Relaxed structures from a DFT study of these cases:
- interstitial C in LiAl (Fd-3m)
- interstitial C next to a vacancy of Li in LiAl (Fd-3m)
- the rearranged defect that replaces one Al with C in LiAl (Fd-3m)

They can include metastable forms and reference structures, such as a clean host or a free molecule. Learned potentials proposed many of the starting structures, and made any amorphous part.

A periodic cell (Al127CLi128), relaxed in r2SCAN:
256
Lattice="0 12.6885 12.6885 12.6885 0 12.6885 12.6885 12.6885 0" pbc="T T T"
Li 3.144 3.141 0.022
Li 6.349 6.367 0.023
Li 4.731 4.755 1.489
Li 7.941 7.932 1.548
Li 1.55 1.56 1.56
Li 11.06 11.068 1.637
Li 3.144 0.022 3.141
Li 0.012 3.145 3.145
Al 3.127 3.139 3.139
Al 6.307 6.386 3.068
Li 9.519 6.402 3.19
Li 6.383 9.416 3.223
Li 9.513 12.691 3.184
Al 12.678 12.685 3.189
Al 9.472 9.407 3.287
Li 5.914 3.571 3.571
Li 3.587 5.904 3.596
Li 11.249 7.971 4.72
Li 4.731 1.489 4.755
Li 1.489 4.756 4.756
Li 7.983 4.794 4.794
Li 4.714 8.007 4.775
Li 7.921 11.111 4.776
Al 11.099 11.077 4.761
Li 14.282 11.115 4.755
Li 11.101 14.275 4.762
Al 14.301 14.302 4.782
Al 7.682 7.708 4.956
Li 5.861 5.793 5.793
Li 3.587 3.596 5.904
C 7.87 6.27 6.27
Al 9.802 6.337 6.337
Li 9.505 9.454 6.314
Li 15.861 9.532 6.346
Al 6.289 9.594 6.349
Li 6.324 12.673 6.349
Al 9.519 12.685 6.345
Li 12.707 12.7 6.343
Li 9.519 15.864 6.345
Li 6.349 0.023 6.367
Al 6.307 3.068 6.386
Li 9.519 3.19 6.402
Li 0.023 6.37 6.37
Al 3.127 6.371 6.371
Al 12.722 9.537 6.358
Al 15.85 12.659 6.353
Al 12.666 15.855 6.35
Al 7.682 4.956 7.708
Li 7.699 7.74 7.74
Li 14.371 14.364 7.834
Li 7.941 1.548 7.932
Al 4.75 7.9 7.9
Al 11.165 7.94 7.94
Li 14.284 7.943 7.943
Al 7.924 11.102 7.916
Li 11.096 11.091 7.934
Al 14.284 11.104 7.931
Li 17.444 11.11 7.936
Li 7.93 14.268 7.926
Al 11.093 14.274 7.93
Al 17.402 14.276 7.906
Li 11.105 17.449 7.934
Al 14.307 17.421 7.898
Li 11.249 4.72 7.971
Li 4.714 4.775 8.007
Li 1.569 7.953 7.953
Li 4.729 11.124 7.956
Li 6.383 3.223 9.416
Al 9.472 3.287 9.407
Li 9.505 6.314 9.454
Li 15.861 6.346 9.532
Al 12.722 6.358 9.537
Al 3.171 9.518 9.518
Li 6.332 9.475 9.475
Al 9.481 9.472 9.472
Li 12.709 9.526 9.526
Al 15.867 9.525 9.525
Li 19.033 9.517 9.517
Li 3.169 12.689 9.538
Al 6.351 12.689 9.518
Li 9.505 12.688 9.51
Al 12.699 12.701 9.503
Li 15.864 12.704 9.508
Al 19.015 12.692 9.51
Li 6.344 15.863 9.52
Al 9.51 15.863 9.516
Li 12.714 15.861 9.495
Al 15.849 15.851 9.541
Li 9.519 19.031 9.52
Al 12.695 19.015 9.515
Li 15.827 19.063 9.519
Al 6.289 6.349 9.594
Li 11.06 1.637 11.068
Li 7.921 4.776 11.111
Al 11.099 4.761 11.077
Li 14.282 4.755 11.115
Al 7.924 7.916 11.102
Li 11.096 7.934 11.091
Al 14.284 7.931 11.104
Li 17.444 7.936 11.11
Li 4.729 7.956 11.124
Li 1.586 11.11 11.11
Al 4.765 11.101 11.101
Li 7.933 11.092 11.092
Al 11.083 11.093 11.093
Li 14.275 11.113 11.113
Al 17.465 11.106 11.106
Li 20.597 11.094 11.094
Li 4.771 14.277 11.11
Al 7.926 14.282 11.102
Li 11.093 14.279 11.102
Al 14.272 14.271 11.115
Li 17.472 14.289 11.082
Al 20.611 14.314 11.054
Al 11.103 17.446 11.104
Li 14.271 17.441 11.113
Al 17.431 17.44 11.115
Li 7.929 17.454 11.109
Li 11.104 20.6 11.103
Al 14.263 20.627 11.111
Li 9.513 3.184 12.691
Al 12.678 3.189 12.685
Li 6.324 6.349 12.673
Al 9.519 6.345 12.685
Li 12.707 6.343 12.7
Al 15.85 6.353 12.659
Li 3.169 9.538 12.689
Al 6.351 9.518 12.689
Li 9.505 9.51 12.688
Al 12.699 9.503 12.701
Li 15.864 9.508 12.704
Al 19.015 9.51 12.692
Al 3.194 12.695 12.695
Li 6.349 12.716 12.716
Al 9.494 12.707 12.707
Li 12.664 12.688 12.688
Al 15.878 12.688 12.688
Li 19.048 12.684 12.684
Al 22.197 12.685 12.685
Li 25.331 12.683 12.683
Al 6.352 15.866 12.681
Li 9.486 15.878 12.719
Al 12.684 15.858 12.696
Li 15.868 15.85 12.686
Al 19.035 15.863 12.687
Al 9.518 19.014 12.697
Li 12.685 19.03 12.696
Al 15.856 19.028 12.69
Al 12.671 22.212 12.698
Li 11.101 4.762 14.275
Al 14.301 4.782 14.302
Li 7.93 7.926 14.268
Al 11.093 7.93 14.274
Al 17.402 7.906 14.276
Li 4.771 11.11 14.277
Al 7.926 11.102 14.282
Li 11.093 11.102 14.279
Al 14.272 11.115 14.271
Li 17.472 11.082 14.289
Al 20.611 11.054 14.314
Al 4.782 14.312 14.312
Al 11.091 14.285 14.285
Li 14.279 14.26 14.26
Al 17.466 14.271 14.271
Li 20.613 14.282 14.282
Al 23.782 14.272 14.272
Al 7.897 17.446 14.323
Li 11.103 17.45 14.286
Al 14.289 17.447 14.264
Li 17.445 17.445 14.265
Al 20.615 17.453 14.273
Al 11.099 20.619 14.294
Li 14.288 20.622 14.259
Al 17.444 20.623 14.269
Al 14.27 23.808 14.265
Li 14.371 7.834 14.364
Li 7.841 14.389 14.389
Li 12.715 15.846 15.846
Al 12.73 19.021 15.837
Li 12.719 22.229 15.838
Li 9.519 6.345 15.864
Al 12.666 6.35 15.855
Li 6.344 9.52 15.863
Al 9.51 9.516 15.863
Li 12.714 9.495 15.861
Al 15.849 9.541 15.851
Al 6.352 12.681 15.866
Li 9.486 12.719 15.878
Al 12.684 12.696 15.858
Li 15.868 12.686 15.85
Al 19.035 12.687 15.863
Al 9.534 15.882 15.882
Al 15.87 15.852 15.852
Li 19.034 15.863 15.863
Al 22.198 15.863 15.863
Li 15.86 19.033 15.851
Al 19.028 19.035 15.861
Al 15.86 22.212 15.853
Li 11.105 7.934 17.449
Al 14.307 7.898 17.421
Al 11.103 11.104 17.446
Li 14.271 11.113 17.441
Al 17.431 11.115 17.44
Al 7.897 14.323 17.446
Li 11.103 14.286 17.45
Al 14.289 14.264 17.447
Li 17.445 14.265 17.445
Al 11.18 17.428 17.428
Li 14.285 17.434 17.434
Al 17.444 17.445 17.445
Al 23.792 17.447 17.447
Al 14.288 20.627 17.44
Li 17.44 20.625 17.445
Al 20.616 20.619 17.45
Al 17.445 23.798 17.444
Li 7.929 11.109 17.454
Al 20.615 14.273 17.453
Li 20.616 17.45 17.45
Li 9.519 9.52 19.031
Al 12.695 9.515 19.015
Al 9.518 12.697 19.014
Li 12.685 12.696 19.03
Al 15.856 12.69 19.028
Al 12.73 15.837 19.021
Li 15.86 15.851 19.033
Al 19.028 15.861 19.035
Li 12.727 19.031 19.031
Al 15.861 19.033 19.033
Li 19.025 19.034 19.034
Al 22.204 19.034 19.034
Al 19.03 22.205 19.033
Li 15.827 9.519 19.063
Li 11.104 11.103 20.6
Al 14.263 11.111 20.627
Al 11.099 14.294 20.619
Li 14.288 14.259 20.622
Al 17.444 14.269 20.623
Al 14.288 17.44 20.627
Li 17.44 17.445 20.625
Al 20.616 17.45 20.619
Al 17.444 20.622 20.622
Li 20.616 20.617 20.617
Al 23.796 20.621 20.621
Al 20.619 23.798 20.616
Al 12.671 12.698 22.212
Li 12.719 15.838 22.229
Al 15.86 15.853 22.212
Al 19.03 19.033 22.205
Al 22.205 22.205 22.205
Li 25.368 22.214 22.214
Li 22.208 25.364 22.202
Al 14.27 14.265 23.808
Al 17.445 17.444 23.798
Al 20.619 20.616 23.798
Al 23.78 23.791 23.791
Li 22.208 22.202 25.364

A periodic cell (Al128CLi127), relaxed in r2SCAN:
256
Lattice="0 12.6885 12.6885 12.6885 0 12.6885 12.6885 12.6885 0" pbc="T T T"
Li 9.531 9.526 0.014
Li 0.135 0.156 0.137
Li 4.698 4.744 1.525
Li 7.922 7.92 1.604
Li 11.146 11.145 1.592
Li 2.962 0.232 3.015
Li 0.226 3.148 3.067
C 1.636 4.687 3.085
Al 12.738 12.757 3.145
Li 6.325 3.222 3.193
Al 6.319 6.314 3.18
Li 9.507 6.337 3.174
Al 9.524 9.528 3.169
Li 12.688 9.52 3.183
Al 3.009 3.295 3.302
Li 3.067 6.195 3.273
Li 4.656 1.642 4.729
Li 4.731 7.901 4.747
Al 7.921 7.931 4.743
Li 7.926 11.103 4.745
Al 11.12 11.134 4.733
Li 14.285 11.163 4.738
Li 11.146 14.309 4.726
Al 4.787 4.744 4.838
Li 7.911 4.764 4.784
Li 11.099 7.933 4.757
Al 14.272 14.25 4.888
Li 1.62 4.659 5.064
Li 9.505 3.17 6.344
Al 9.503 6.354 6.344
Li 12.681 6.353 6.35
Al 6.335 9.511 6.332
Li 9.519 9.535 6.314
Al 12.686 9.539 6.333
Li 15.862 9.544 6.328
Al 9.522 12.697 6.328
Al 6.35 3.162 6.366
Al 3.196 6.37 6.407
Li 6.354 6.368 6.37
Li 3.192 9.514 6.357
Li 12.66 12.671 6.381
Al 15.859 12.68 6.384
Li 9.522 15.837 6.36
Al 12.645 15.825 6.432
Li 15.914 15.823 6.448
Li 12.686 19.029 6.401
Li 7.932 1.571 7.925
Al 7.928 4.752 7.935
Li 11.083 4.763 7.925
Al 11.089 7.949 7.922
Li 7.925 7.955 7.934
Li 14.273 7.952 7.922
Li 4.772 11.098 7.926
Al 7.921 11.11 7.917
Li 11.08 11.108 7.93
Al 14.278 11.103 7.938
Li 17.459 11.106 7.923
Li 7.929 14.259 7.932
Li 4.793 4.77 7.963
Al 4.769 7.947 7.97
Li 1.584 7.963 7.956
Li 14.266 14.244 7.964
Al 17.471 14.249 7.966
Al 11.079 14.252 7.978
Al 14.275 17.441 7.974
Li 11.071 17.454 7.956
Li 6.364 3.167 9.528
Al 9.507 3.172 9.502
Li 9.5 6.345 9.506
Li 3.176 6.356 9.529
Al 6.364 6.355 9.537
Al 12.674 6.358 9.494
Al 3.172 9.543 9.539
Al 9.495 9.539 9.513
Li 12.679 9.544 9.496
Al 15.859 9.536 9.494
Li 3.176 12.657 9.481
Al 6.345 12.679 9.524
Li 9.492 12.672 9.545
Al 12.679 12.666 9.541
Li 15.864 12.666 9.529
Al 19.052 12.669 9.525
Al 9.497 15.857 9.532
Li 12.672 15.854 9.528
Al 15.872 15.852 9.53
Al 12.685 19.038 9.529
Li 6.342 9.548 9.552
Li 11.058 7.975 11.044
Al 14.286 7.971 11.04
Li 17.471 7.96 11.045
Li 11.109 1.551 11.076
Al 11.086 4.735 11.061
Li 14.268 4.744 11.056
Li 7.948 4.759 11.107
Li 4.763 7.941 11.109
Al 7.939 7.947 11.125
Li 1.572 11.148 11.135
Al 4.736 11.141 11.139
Al 11.089 11.089 11.125
Li 14.277 11.08 11.113
Al 17.454 11.091 11.11
Li 20.622 11.097 11.139
Li 4.755 14.255 11.081
Al 7.913 14.277 11.116
Li 11.09 14.268 11.11
Al 14.274 14.269 11.108
Li 17.459 14.262 11.102
Al 20.627 14.267 11.105
Li 14.275 17.446 11.098
Al 17.454 17.449 11.108
Li 7.919 17.455 11.103
Al 11.091 17.452 11.108
Li 11.098 20.625 11.108
Al 14.27 20.629 11.107
Li 7.926 11.1 11.157
Li 12.603 6.443 12.488
Al 12.694 3.118 12.601
Al 15.883 6.395 12.568
Li 9.529 3.171 12.672
Li 6.347 6.346 12.69
Al 9.543 6.352 12.686
Li 19.016 6.353 12.673
Li 3.173 9.517 12.689
Al 6.325 9.535 12.712
Al 12.679 9.489 12.691
Li 15.869 9.493 12.688
Al 19.018 9.498 12.712
Li 6.308 12.724 12.732
Al 9.506 12.695 12.707
Li 12.688 12.685 12.69
Al 15.863 12.684 12.689
Li 19.036 12.69 12.701
Al 22.208 12.702 12.709
Al 3.118 12.768 12.722
Al 6.324 15.874 12.676
Li 9.507 15.865 12.691
Al 12.685 15.862 12.688
Li 15.864 15.859 12.684
Al 19.037 15.859 12.688
Al 9.508 19.038 12.693
Li 12.687 19.038 12.687
Al 15.859 19.036 12.688
Al 12.686 22.205 12.694
Li 9.554 9.475 12.752
Al 14.225 4.842 13.868
Li 11.163 4.777 14.219
Li 14.242 7.875 14.237
Al 11.215 7.813 14.328
Li 7.914 7.929 14.285
Al 17.408 7.888 14.291
Al 7.929 11.104 14.289
Li 11.105 11.115 14.283
Al 14.276 11.095 14.265
Li 17.434 11.095 14.285
Al 20.615 11.1 14.277
Li 4.687 11.16 14.296
Li 7.908 14.308 14.28
Al 11.104 14.281 14.279
Li 14.275 14.277 14.271
Al 17.445 14.276 14.278
Li 20.634 14.291 14.285
Al 23.784 14.313 14.282
Al 4.7 14.39 14.297
Al 14.273 17.448 14.272
Li 17.445 17.448 14.27
Al 20.624 17.449 14.263
Al 7.919 17.452 14.268
Li 11.1 17.452 14.273
Al 11.101 20.618 14.281
Li 14.27 20.626 14.276
Al 17.442 20.614 14.281
Al 14.273 23.767 14.278
Li 19.012 9.501 15.846
Al 9.565 9.468 15.862
Li 12.717 9.524 15.861
Al 15.839 9.498 15.859
Al 6.307 12.741 15.861
Li 9.509 12.71 15.861
Al 12.698 12.687 15.859
Li 15.851 12.684 15.859
Al 19.033 12.69 15.859
Li 22.212 12.701 15.852
Al 9.51 15.873 15.862
Li 12.69 15.868 15.863
Al 15.858 15.864 15.86
Li 19.04 15.872 15.858
Al 22.216 15.887 15.858
Al 12.687 19.033 15.863
Li 15.854 19.032 15.863
Al 19.034 19.022 15.859
Li 22.206 18.992 15.866
Al 15.851 22.199 15.864
Li 18.994 22.227 15.865
Al 12.94 6.081 16.006
Li 11.232 7.797 17.366
Li 7.934 11.103 17.414
Al 11.105 11.102 17.431
Al 17.441 11.097 17.433
Al 7.921 14.287 17.442
Li 11.103 14.279 17.439
Al 14.275 14.276 17.447
Li 17.445 14.278 17.44
Al 20.623 14.283 17.435
Al 17.445 17.446 17.448
Li 17.442 20.613 17.44
Al 20.616 20.618 17.43
Al 17.399 23.842 17.41
Al 14.273 7.953 17.491
Li 14.281 11.085 17.462
Li 20.633 17.439 17.463
Al 23.788 17.422 17.484
Al 11.098 17.452 17.45
Li 14.272 17.45 17.455
Al 14.271 20.62 17.452
Li 9.552 9.477 18.975
Al 12.677 9.512 19.027
Li 6.324 12.697 18.994
Al 9.511 12.689 19.003
Li 12.685 12.679 19.027
Al 15.863 12.682 19.028
Li 19.031 12.691 19.009
Al 12.682 15.861 19.031
Li 15.861 15.86 19.038
Al 19.039 15.857 19.03
Al 15.86 19.038 19.033
Li 19.043 19.038 19.029
Al 22.209 19.039 19.025
Al 19.023 22.224 18.993
Li 11.086 11.092 20.589
Al 14.267 11.088 20.602
Al 11.087 14.262 20.6
Li 14.269 14.264 20.615
Al 17.455 14.268 20.612
Li 17.456 17.449 20.613
Al 14.271 17.452 20.611
Al 20.627 17.454 20.61
Al 17.456 20.636 20.6
Li 20.625 20.64 20.594
Al 23.786 20.626 20.632
Al 20.628 23.784 20.587
Li 12.676 9.546 22.221
Al 12.683 12.664 22.16
Li 12.66 15.854 22.176
Al 15.864 15.855 22.175
Li 19.045 15.864 22.19
Li 15.874 19.047 22.188
Al 19.045 19.031 22.182
Li 22.186 19.048 22.208
Li 19.055 22.224 22.187
Al 22.208 22.221 22.216
Li 22.2 25.352 22.201
Al 14.252 14.24 23.686
Al 17.451 17.444 23.756
Al 20.614 20.629 23.794
Al 23.813 23.826 23.824
Li 15.779 15.72 25.292
